Calculated properties

Q: What does HSE06+D3(BJ) give for C28H32CdO9 [C2] (P = 3 GPa)?
A: The electron effective mass m* is 2.44 m₀.

Task: estimate the MS2 result for Sr2CdO3 [I4/mmm].
Answer: electron effective mass m* 0.33 m₀

Q: What does PBEsol give for La2CdZnP2O2 [P-4m2]?
A: The electron effective mass m* is 0.27 m₀.

Task: estimate the r2SCAN result for Sr2AuAsO6 [C2/m] (biaxial ε∥ = -1.5%, (010) plane) (remark: doubtful).
Answer: electron effective mass m* 3.28 m₀

Task: estimate the TASK result for COSe [R3m] (constrained to the COS lattice) (remark: doubtful).
Answer: electron effective mass m* 2.06 m₀

Q: What does r²SCAN+SOC give for magnesium polonide [F-43m]?
A: The electron effective mass m* is 0.09 m₀.

Q: What does HSE06+D3 give for C2H7N3Se2 [P-1]?
A: The electron effective mass m* is 1.68 m₀.

As measured, unstrained ZnO (wurtzite, P63mc) has an electron mass of 0.28 m_e (isotropic).
Task: estimate the mBJ result for rock-salt ZnO [Fm-3m] (-1.5% uniaxial strain along [111]).
Answer: electron effective mass m* 0.30 m₀

Q: What does rVV10 give for C9H10P2 [P2_1] (remark: doubtful)?
A: The electron effective mass m* is 2.99 m₀.

Q: What does HSE06+D3(BJ) give for C8H7BrO2Ru [P-1] (remark: doubtful)?
A: The electron effective mass m* is 2.48 m₀.

Q: What does PBEsol give for SnSiO4 [P312] (-3% biaxial strain in the (0001) plane)?
A: The electron effective mass m* is 0.52 m₀.

Q: What does LDA give for alpha-cristobalite GeO2 [P41212] (-2.4% uniaxial strain along [110])?
A: The electron effective mass m* is 0.43 m₀.